{"compound": "clean RuAl(110)", "system": "surface Ru atom (bonded to 6 Al and 4 Ru, and to Cl of the adsorbate; 0.1 Å above the adsorbate-free surface's top heavy atom) beside intact adsorbed PCl3, coverage = 1.00/nm2", "method": "PBEsol ΔSCF on r2SCAN+rVV10 geometries", "remark": "its lab check passed, but had no case like this; at best metastable, as a reacted form is lower", "ΔE_B(Ru 3d5/2) relative to the substrate line [eV]": 0.11}